Calculated properties

DFT-HSE06 run on Lu3O16ScV4 [P-4m2] finished: theoretical energy gap = 4.39 eV
DFT-r2SCAN run on AlGeLiO4 [Imma] finished: net magnetic moment μ = 0.00 Bohr magnetons per atom
DFT-r2SCAN run on Pd2PtSc3Sm3 [P-62m] finished: atomic volume = 23.4 Å³/atom
r2SCAN+rVV10 run on Mo2N3Sr(0001) slab [P-6m2] finished: electron work function = 3.14 eV
DFT-r2SCAN run on Ge3LaRh [I4mm] finished: formation energy per atom = -0.80 eV atom⁻¹
DFT-r2SCAN run on Ir3Se6Te2 [R-3] finished: net magnetic moment μ = 0.00 Bohr magnetons per atom
r2SCAN+rVV10 run on AcSBr [R-3m] finished: density = 5.94 g/cm^3, energy of cohesion = 5.27 eV atom⁻¹
Our DFT code (LDA, charged gate) run on H|Si1Ge1|H at −0.7% strain with 12×10¹² electrons per cm² finished: bandgap Stark shift = -55 meV, capacitive equivalent oxide thickness (CET) = 1.64 nm
DFT-r2SCAN run on SiUZr [P4/nmm] finished: net magnetic moment μ = 0.25 Bohr magnetons per atom
DFT-r2SCAN run on N2OTi2 [Iba2] finished: theoretical minimum vertical gap between the valence and conduction bands = 1.32 eV
RPBE run on Au/Ir(111) surface finished: mean d-band energy = -3.75 eV, minimum site-exchange energy with the second layer = 1.44 eV, deviation of OH above the scaling line = 0.04 eV
r2SCAN+rVV10 run on Ru2VGa [Fm-3m], (311) surface finished: surface energy σ = 3.43 J m⁻²
RPBE run on Co2Ga8La [Pbam], compare: mixture finished: E_g (RPBE) = 0.00 eV
DFT-r2SCAN run on Si: the Si(001) surface with 1 B and 2 Si added, structure a95fce finished: energy relative to the starting structure = -2.95 eV
DFT-r2SCAN run on Ge2PtRh [Pmn21] finished: density = 11.70 g/cm^3, energy above the convex hull of competing phases = -18 meV per atom, energy of cohesion = 5.29 eV atom⁻¹, DOS at the Fermi level = 0.14 per eV per atom
DFT-PBE run on LaNi2P2 [I4/mmm] finished: density = 6.79 g/cm^3, energy above the convex hull of competing phases = 15 meV per atom, energy of cohesion = 5.15 eV atom⁻¹, DOS at the Fermi level = 0.40 per eV per atom
Our DFT code (PBEsol) run on Al2O3: α-Al2O3 with 1 O and 4 H added, in charge state +2, structure 56d181 finished: energy relative to the starting structure = 0.02 eV
the study of a defect (r2SCAN+rVV10, against HSE06's band edges) run on CaLu2O4 [Pnma], H_{i} center finished: E_form (mid-gap Fermi level, growth conditions favoring the defect) = 1.02 eV, ΔE_form(H_i, q = +1, E_F = E_VBM) for a H2 gas reservoir = -1.63 eV
DFT-HSE06 run on CuLi3Te2 [Ibam] finished: theoretical energy gap = 2.61 eV
r2SCAN+rVV10 run on CsCuS3Te [P213] finished: density = 3.74 g/cm^3, energy above the convex hull of competing phases = 7 meV per atom, energy of cohesion = 3.31 eV atom⁻¹
Our DFT code and PySCF (periodic CASCI) run on Cs2NaInF6:Cr³⁺ at 2 GPa finished: ⁴A_2g → ²E_g excitation energy = 1.944 eV, Stokes shift of the ⁴T_2 band = 0.497 eV, emission energy E_em = 1.340 eV
the study of doping limits (r2SCAN, against HSE06's band edges) run on wurtzite GaAs [P63mc] finished: p-type pinning energy relative to the VBM = -0.97 eV, n-type doping limit below the conduction band minimum = -0.23 eV
DD-r2SCANH run on beta-oxovanadium(V) phosphate finished: energy by which the lowest direct gap exceeds the band gap with the DD-r2SCANH functional = 0.07 eV
Quantum ESPRESSO (PBE) run on 10 um, 1E16/cm3 doped 3C-GaN drift region finished: reverse breakdown voltage V_BR = 477 V, log10 of the tunneling current at the breakdown voltage = -3.81 A/cm², E-field for an electron avalanche coefficient of 10⁴ cm⁻¹ = 1.59 MV/cm, electron drift velocity at the breakdown field = 1.24 10⁷ cm/s, hole ionization threshold = 2.80 eV
HSE06+D3 run on CdInIO6 [P42nm] finished: atomic volume = 12.4 Å³/atom
DFT-r2SCAN run on Al3Ni2RuSm3 [P-62m] finished: density = 7.21 g/cm^3, DOS at the Fermi level = 0.695 per eV per atom
DFT-HSE06 run on hafnon (hafnium(IV) silicate) finished: theoretical minimum vertical gap between the valence and conduction bands = 7.66 eV
DFT-r2SCAN run on CHf2S2 [R-3m] finished: density = 7.94 g/cm^3, energy above the convex hull of competing phases = 104 meV per atom, energy of cohesion = 6.66 eV atom⁻¹, DOS at the Fermi level = 0.15 per eV per atom
DFT-PBE run on B4BaRu4(110) slab [P42/n], alternative termination finished: surface energy σ = 1.46 J m⁻²
DFT-r2SCAN run on LaCu2 [P6/mmm], (10-11) surface finished: electron work function = 3.10 eV
r2SCAN+rVV10 run on I2Te2Th [C2/m] finished: formation energy per atom = -1.17 eV atom⁻¹
DFT-r2SCAN run on cubic rubidium calcium trifluoride(210) slab finished: surface energy σ = 0.59 J m⁻²